Computed values

## Co2PtNi (P4/mmm, tetragonal), neutral C_i center, 32-atom simulation cell, with respect to the elemental phases
SevenNet-0 (machine-learned potential) results
formation enthalpy: 0.58 eV

## Ru4Ir4Co (I4/mmm, tetragonal), neutral V_Ru center, 27-atom simulation cell, with respect to the elemental phases
PET-OMat-S (machine-learned potential) results
formation enthalpy: 2.30 eV

## Ga3B5N4As4 (Cm), neutral Ga-on-As antisite (site 3 of 4), 32-atom cell, from the pure elements
rMS-RPBEl results
remark: doubtful: it includes the strain energy of another functional's geometry
formation enthalpy: 1.04 eV

## Hf3V8Mo (Cm), neutral Hf vacancy (next to 3 Hf, 1 Mo and 12 V), 36-atom cell, from the pure elements
r2SCAN+SOC results
remark: doubtful: it includes the strain energy of another functional's geometry
formation enthalpy: 4.20 eV

## Pu4SeS3 (Pm-3m), neutral S vacancy, 32-atom cell, from the pure elements
PBEsol results
formation enthalpy: 5.45 eV

## Tl2Cu2ZrS4 (C2/m, monoclinic), neutral S_Cu center, 27-atom simulation cell, with respect to the elemental phases
PBEsol results
formation enthalpy: 1.39 eV

## Ti3Ta2NbRu6 (I4/mmm, tetragonal), neutral Nb_Ta center, 24-atom simulation cell, with respect to the elemental phases
r2SCAN results
formation enthalpy: 0.30 eV

## Sb8Te3 (C2/m, monoclinic), neutral Sb_i center, Sb-rich limit, 33-atom supercell
HSE06+D3(BJ) results
remark: doubtful: it includes the strain energy of another functional's geometry
formation enthalpy: 1.64 eV

## SrMgAgAl2 (Imm2, orthorhombic), neutral V_Sr center, 25-atom simulation cell, with respect to the elemental phases
HSE06 results
remark: doubtful: it includes the strain energy of another functional's geometry
formation enthalpy: 3.17 eV

## rock-salt lead polonide, neutral O_i center, Po-rich limit, 32-atom supercell
PBEsol results
formation enthalpy: -0.11 eV

## Pt4Pd5In4 (P-1, triclinic), neutral V_Pd center (site 3 of 3), 26-atom simulation cell, with respect to the elemental phases
HSE06 results
remark: doubtful: it includes the strain energy of another functional's geometry
formation enthalpy: 1.35 eV

## Cs2TaOCl5 (I4mm, tetragonal), neutral Cu_i center, 36-atom simulation cell, with respect to the elemental phases
PET-OMat-S+D3(BJ) (machine-learned potential) results
formation enthalpy: 1.68 eV

## Sc3PdCu8 (P3m1, trigonal), neutral Pd_Sc center (next to 12 Cu and 4 Sc), 36-atom simulation cell, with respect to the elemental phases
N12 results
remark: doubtful: it includes the strain energy of another functional's geometry
formation enthalpy: -0.65 eV

## Nb4VC2N3 (Amm2, orthorhombic), neutral v_Nb center (site 2 of 4), 50-atom simulation cell, with respect to the elemental phases
r2SCAN results
formation enthalpy: 3.04 eV

## BaAl2Se2Te2 (Cccm, orthorhombic), neutral V_Se center, 28-atom simulation cell, with respect to the elemental phases
LDA results
remark: doubtful: it includes the strain energy of another functional's geometry
formation enthalpy: 3.23 eV

## Ga6AlAs6Sb (R3m, rhombohedral), neutral V_Ga center (site 6 of 6), 42-atom simulation cell, with respect to the elemental phases
PBEsol results
formation enthalpy: 1.97 eV

## ScTaFe4 (F-43m, cubic), neutral V_Ta center, 24-atom simulation cell, with respect to the elemental phases
r2SCAN+rVV10 results
remark: doubtful: it includes the strain energy of another functional's geometry
formation enthalpy: 3.46 eV

## Hf5In3 (Cmmm, orthorhombic), neutral V_Hf center (site 2 of 3), In-rich limit, 32-atom supercell
HSE06 results
remark: doubtful: it includes the strain energy of another functional's geometry
formation enthalpy: 1.67 eV

## Cd2Sn3ZnO6 (Cm), neutral Cd-on-Sn antisite (site 3 of 3), 24-atom cell, from the pure elements
rVV10 results
remark: doubtful: it relaxed to a cell whose proportions differ from the given one's by over 8%
formation enthalpy: 1.91 eV

## Mn4Fe2GeSi (P-4m2, tetragonal), neutral Si_Mn center (site 3 of 3), 32-atom simulation cell, with respect to the elemental phases
r2SCAN+rVV10 results
formation enthalpy: 0.07 eV

## Ti3In (Fm-3m, cubic), neutral V_In center, Ti-rich limit, 32-atom supercell
PET-OMat-S (machine-learned potential) results
formation enthalpy: 2.06 eV

## B6P3AsSb2 (Cm, monoclinic), neutral As_B center (next to 1 P), 36-atom simulation cell, with respect to the elemental phases
r2SCAN results
formation enthalpy: 3.68 eV

## NiAlSn (F-43m, cubic), neutral V_Sn center, 24-atom simulation cell, with respect to the elemental phases
SCAN+rVV10 results
remark: doubtful: it includes the strain energy of another functional's geometry
formation enthalpy: 3.21 eV

## La5Pb3Sb (P6_3/mcm, hexagonal), neutral V_Sb center, 36-atom simulation cell, with respect to the elemental phases
PET-OMAD-S (machine-learned potential) results
formation enthalpy: 1.97 eV